DFT results

* second intermediate in the aqueous cleavage of the Ge-Ge bond of Ge(GeH3)2F-GeH3 (a cluster model of germanium) by F⁻, 3 further explicit waters, etchant at 1 mol/L, associative path; at this point: with the bond broken and a new group on the center: B3LYP-D4/C-PCM Ge–Ge distance to the leaving group 4.180 Å, internuclear separation R(Ge–O) of the new bond 2.530 Å, entering group–reaction centre–leaving group bond angle 87 deg
* cubic SrTiO3 in Pm-3m, Cr on Ti's site: DD-RSH-CAM (remark: a further charge may be stable; this method missed its lab check) upper limit of the stable charge-state range 2 e, minimum stable charge state -1 e
* amorphous HfO2 with 6.7 OH per nm², reaction Hf(NMe2)4 → HfC8H24N4(H)* (in which the surface's O-H bond parts, with what it took from the surface in brackets; Hf(NMe2)4 = tetrakis(dimethylamido)hafnium) at a full inhibitor layer of butylamine (bound by BuNH2 + OH* → C4H10N* + H2O; 4.2 per nm²), 1.19 nm² cell, gas at 10 Pa: transition-state theory on ωB97M-V//r²SCAN+rVV10 (remark: not checked against measurements; an unconfirmed saddle; one patch of a glass that a learned potential made; with estimated vibrations) Arrhenius activation energy Ea with the adsorbed state as initial state, T = 250 °C 0.90 eV, log10 of the forward rate constant from the adsorbed state (s⁻¹) at 250 °C 1.2, log10 of the forward rate per site in s⁻¹ at 250 °C, ignoring the reverse reaction -9.6
* Ir (iridium) in Fm-3m, cubic, brittle cleavage parallel to the (310) crystallographic plane, fracture between adjacent planes of atoms initially 0.61 Å apart: r2SCAN tensile stress across the cleavage plane when rigidly opened by 0.15 Å 26.1 GPa, tensile stress across the cleavage plane when rigidly opened by 0.3 Å 38.9 GPa, tensile stress across the cleavage plane when rigidly opened by 0.45 Å 43.2 GPa, tensile stress across the cleavage plane when rigidly opened by 0.51 Å 43.5 GPa, tensile stress across the cleavage plane when rigidly opened by 0.6 Å 42.9 GPa, tensile stress across the cleavage plane when rigidly opened by 0.8 Å 39.4 GPa
* parallel bilayer InSe with AbbA BccB stacking, with +2% biaxial strain applied, stacking notation starts at the bottom, capitals mark anions: HSE06 on r²SCAN+rVV10 geometries (remark: not checked against measurements) mean on-site electrostatic potential of the top layer with respect to that of the bottom layer 11.1 mV
* amorphous mixed oxide of indium, gallium and zinc in the atomic proportions 5:1:3, O atom (of a hydroxyl; neighbours Zn at 2.03 Å (which has 4 O), Zn at 2.08 Å (4 O), In at 2.28 Å (6 O); H at 0.996 Å; 1.0 Å from the defect) at interstitial H (charge +1; as a hydroxyl; nearest metals Zn at 2.3 Å, Zn at 2.6 Å, In at 2.6 Å, In at 2.6 Å and Ga at 2.8 Å), broadening = 1 eV, energy calibrated to expt. ZnO peak: r²SCAN with a full core hole (remark: not checked against measurements; a learned potential made the glass) height of the only peak in the O K-edge absorption cross-section 1.89 Mb
* amorphous In-Ga oxide (In:Ga = 1:1), In atom (bonded to 4 O; to 5 O without the defect; 2.72 Å from the defect) at an O vacancy (charge +2; the missing O was bonded to 2 In and 1 Ga; nearest metals In at 2.1 Å, In at 2.7 Å, Ga at 3.0 Å, Ga at 3.1 Å and Ga at 3.2 Å): r2SCAN (remark: not checked against measurements; a learned potential made the glass; includes a lasting rearrangement of the glass; without the cell's charged background, about 0.2 eV higher per unit of positive charge; with the core hole its sign may differ) initial-state indium 1s core-electron binding energy minus its mean value in the film without defects 0.29 eV, In 1s binding energy shift without final-state effects, relative to the same atom in the absence of the defect -0.07 eV
* the aqueous oxidation of the Ge-H bond of GeH(GeH3)2-H (a cluster model of germanium) by peracetic acid, 3 further explicit waters, etchant at 1 mol/L, one-step oxidation: ωB97M-V/C-PCM//B3LYP-D4 (remark: this method missed its lab check; the change with temperature is unreliable; B3LYP-D4 and ωB97M-V disagree, so the saddle may be misplaced; probably too high, as this functional overestimates saddles with a long O-O bond; ωB97M-V's barriers for Ge and SiGe are far above those from measured etch rates) log10 of the pseudo-first-order Eyring rate constant per bond in s⁻¹ at 80 °C and 1 mol/L etchant -9.6
* Sc3MgRu2 in P4/mmm, tetragonal, r2SCAN-optimized geometry: PBEsol + Boltzmann transport with a constant mean free path (remark: not checked against measurements) [ρ(B) − ρ(0)]/ρ(0) (orbital, B ⊥ J, mean of three axes, Bλ = 100 T nm) 2.1 %, [ρ(B) − ρ(0)]/ρ(0) (orbital, B ⊥ J, mean of three axes, Bλ = 1000 T nm) 35 %, orbital magnetoresistance with field parallel to current (average of three axes, B times mean free path = 100 T nm) 0.46 %, orbital magnetoresistance with field parallel to current (average of three axes, B times mean free path = 1000 T nm) 6.5 %
* gaseous GeMe3Cl, name: chlorotrimethylgermane: binary-encounter-Bethe (BEB) theory on Hartree-Fock orbitals with an ωB97M-V threshold (remark: not checked against measurements) electron collisional ionisation rate coefficient in a Maxwellian plasma with kT_e = 2 eV 3.1e-16 m³/s, electron collisional ionisation rate coefficient in a Maxwellian plasma with kT_e = 3 eV 2.8e-15 m³/s, electron collisional ionisation rate coefficient in a Maxwellian plasma with kT_e = 5 eV 1.9e-14 m³/s, electron collisional ionisation rate coefficient in a Maxwellian plasma with kT_e = 10 eV 1.1e-13 m³/s
* gaseous GeH3Br, name: bromogermane: PBE0-D3(BJ)//ωB97X-D3(BJ) (remark: not checked against measurements) first adiabatic ionization energy 10.17 eV, adiabatic electron affinity EA_ad 0.45 eV, negative-ion vertical detachment energy 2.20 eV
* gaseous Ni(NH2), name: amidonickel: PBE0-D3(BJ)//ωB97X-D3(BJ) (remark: not checked against measurements; the double hybrid and the other functionals disagree) first adiabatic ionization energy 7.50 eV
* the gas-phase reaction Zn(iPr-amd)(C2H5) → Zn(iPr-amd) + C2H5, iPr-amd: N,N'-diisopropylacetamidinate: rev-vdW-DF2//PBE0-D3(BJ) (remark: not checked against measurements) ΔH_rxn at 298 K 270.0 kJ mol⁻¹
* a-InGaZnO4 at a low density of 5.53 g/cm³, O atom (bonded to 1 In and 2 Ga; 2.81 Å from the defect) at interstitial H (charge +1; as a hydroxyl; nearest metals Ga at 2.4 Å, In at 2.7 Å, Ga at 2.8 Å, Zn at 2.9 Å and Ga at 2.9 Å): HSE06 on r²SCAN geometries (remark: such values missed their lab check; a learned potential made the glass) ¹⁷O C_Q 4.02 MHz
* 2H-MoTe2 in P63/mmc, Sb on Te's site: HSE06 (remark: a further charge may be stable; not checked against measurements) upper limit of the stable charge-state range 0.00 e, minimum stable charge state -1 e
* gas-phase protonolysis TS for SiH(CH3)3 + HCl → SiHCl(CH3)2 + CH4, on the singlet potential energy surface: ωB97X-D3(BJ) d(Si–C) of the breaking bond 2.16 Å, Si-C Mayer bond order (breaking bond) 0.59, d(H–Cl) of the breaking bond 1.78 Å, H-Cl Mayer bond order (breaking bond) 0.33, d(Si–Cl) of the forming bond 2.74 Å, Mayer's bond order for the nascent silicon-chlorine bond 0.33
* formation of 2 H* from surface-bound H2 on the (111) facet of Rh with CH2CHCH2 already adsorbed at an areal density of 3.0 nm⁻², 1.01 nm² surface supercell: rev-vdW-DF2 (remark: this method missed its lab check on clean surfaces' barriers; an adsorbed state may be short-lived; it may split as it lands) Ea from the adsorbed reactant 0.00 eV
* pristine MgO(100), surface Mg atom (bonded to 5 O, and to O of the adsorbate; level with the adsorbate-free surface's top heavy atom; one of 3 alike) beside intact adsorbed W(CO)6, θ = 0.71 nm⁻²: PBEsol ΔSCF on r²SCAN+rVV10 geometries (remark: its lab check passed, but had no case like this; its calibration, in a metal, may not carry over) Mg 2p3/2 core ionization energy (relative to the vacuum level of the surface with no adsorbate, calibrated using one experimental peak) 53.63 eV
* α-AlF3(01-12) with one added AlF3 unit, reaction Al(C2H5)2* + F* + Zn(C2H5)2(g) → Al(C2H5)3* + ZnF(C2H5)(g) at the added Al atom (originally bonded to 5 F), 1.92 nm² cell: RPBE//r²SCAN+rVV10 (remark: not checked against measurements; a state may be metastable) reaction energy of ligand uptake 1.78 eV
* w-aluminum nitride, Ti-on-Al substitution (Ti_Al), charge +1, atom: N with 3 Al at 1.91 to 1.93 Å and 1 Ti at 1.92 Å, 1.9 Å from the defect: PBEsol ΔSCF on r²SCAN geometries (remark: such values missed their lab check) N 1s core-electron binding energy shift (ΔCEBE) relative to the pristine lattice 0.72 eV
* Mo(110)-(2×1) with 0.5 ML of O in threefold hollow sites, surface O atom (bonded to 3 Mo, and to Si of the adsorbate; 0.3 Å above the adsorbate-free surface's top heavy atom) beside reacted SiH2Cl2 (split into ClH2Si (on O) and Cl (on Mo)), θ = 0.89 nm⁻²: RPBE ΔSCF on r²SCAN+rVV10 geometries (remark: its lab check passed, but had no case like this; other products may be lower) O 1s core-level binding energy relative to EF (calibrated against one experimental peak) 531.79 eV
* gaseous TiMe, name: methyltitanium: ωB97X-D3(BJ) zero-point energy EZP 0.901 eV, lowest harmonic vibrational wavenumber 425 cm^-1, highest ν_harm 3075 cm^-1
* SiH3(NMe2) adsorbed on fluorinated wurtzite ZnO(10-10), with 11.9 F per nm², coverage 0.75 per nm², reacted: split into SiC2H8N (on O) and H (on Zn), 1 Si-H bond opened: r²SCAN+rVV10 (remark: not checked against measurements; the surface is metastable, as it has a lower form; other products may be lower) energy change on reactive adsorption of the gas-phase molecule (negative if exothermic) -1.55 eV
* reaction Ru(dmbd)(CO)3(g) + 17/2 O2(g) → Ru(s) + 6 CO2(g) + 3 CO(g) + 5 H2O(g), dmbd: 2,3-dimethylbutadiene: ωB97M-V with measured sublimation enthalpies (remark: this method missed its lab check) ΔrH(298 K) -35.25 eV
* RuSi (ruthenium monosilicide) in Pm-3m, cubic, chlorine trapped by the silicon vacancy, Cl coordination: 8 Ru + 6 Si: RPBE on rescaled r²SCAN geometries (remark: not checked against measurements; the small cell strains the interstitial, raising its energy) interstitial Cl–vacancy binding energy without zero-point correction (positive = attractive) 4.85 eV, energy released when the vacancy captures an interstitial Cl atom (positive if exothermic, with r²SCAN zero-point correction) 4.87 eV
* Os2Al3 in I4/mmm, tetragonal: RPBE (remark: not checked against measurements; uses lower magnetic states in which it wasn't relaxed) E_f(Schottky) per formula unit, defects at infinite separation 9.85 eV, antisite defect pair formation energy in the dilute limit, without binding energy 2.57 eV, E_f(V_Os + Os_i) at infinite separation 8.06 eV, E_f(V_Al + Al_i) at infinite separation 6.98 eV
* aqueous half-reaction [MoO2Cl2(H2O)2] + H⁺ + e⁻ ⇌ [MoOCl2(OH)(H2O)2]: ωB97M-V/SMD//B3LYP-D4 with 12 explicit outer waters (remark: the method's mean absolute error on like measurements is 0.19 V) standard half-cell reduction potential versus SHE 0.70 V
* pristine TiN(100), bis(ethylcyclopentadienyl)ruthenium adsorbed, at a gas pressure of 10 Pa, in a 1.16 nm² simulation cell: transition-state theory on r²SCAN+rVV10 (remark: not checked against measurements; its electronic state is in doubt) log10 of the equilibrium fractional coverage of the molecular (non-dissociated) precursor state at 250 °C, ignoring its reactions -4.1
* H dopant at the fcc-Cu Σ17[001](410) STGB, solute at its minimum-energy site, area per solute 0.79 nm²: r2SCAN nearest Cu neighbor distance of the H solute 1.77 Å, Bader charge of the H solute -0.29 e, Voronoi polyhedral volume of the H solute atom 7.2 Å^3
* 16-formula-unit anatase TiO2 cell containing 1 Be_Ti and 1 oxygen vacancy (V_O), stress-free P1 cell, most stable atomic arrangement found, axes from the ideal anatase lattice (a ≤ b), evaluated for a single domain at 0 K with strain clamped: LDA (remark: the same calculation in r2SCAN+rVV10 missed its lab check; the cell is polar, so this may be a frozen ferroelectric's response) ΔD/(ε0 ΔE) along b between E = ±1 MV/cm 42.3, induced polarization ΔPb at 1 MV/cm (E ∥ b, polarity with the weaker response) 3.65 μC/cm², energy-storage density W at E = 1 MV/cm (E ∥ b, stiffer polarity) 1.82 J/cm³, ΔPb from 0 to 1 MV/cm (E ∥ b, softer sense) 3.67 μC/cm², Wst (1 MV/cm, E ∥ b, softer sense) 1.83 J/cm³
* free-standing (001) slab of tetragonal (P42/nmc) ZrO2 with 6 cation layers, Miller indices referred to a 3.6 × 3.6 × 5.2 Å cell, 3 H2O adsorbed per 26 Å² surface cell on each side: r²SCAN+rVV10 (remark: this method missed its lab check; the film left that phase as it relaxed, and what it became depends on the search) average adsorption energy E_ads per H2O molecule, referenced to the clean slab (negative if favourable) -1.180 eV
* neutral Te atom interacting with a neutral Au atom in vacuum, lowest electronic state found, relative to the separated-atom limit: scalar-relativistic LDA (remark: not checked against measurements) V(r = 1.5 Å) 33.20 eV, V(r = 1.6 Å) 19.76 eV, V(r = 1.8 Å) 5.330 eV, V(r = 2 Å) -0.616 eV, V(r = 2.2 Å) -2.807 eV, V(r = 2.4 Å) -3.342 eV